Formula; Symmetry; Case; Theory; Result
TaNbN; P3m1; +1% uniaxial strain along [0001]; RPBE; "density of electronic states g(E) within roughly 0.2 eV on either side of the Fermi level 0.390 states/eV per atom; mean magnitude of the group velocity on the Fermi surface 6.297 10⁵ m/s"
GeBi2Sb2Te7; P3m1; -; rVV10; atomic volume 33.9 Å3/atom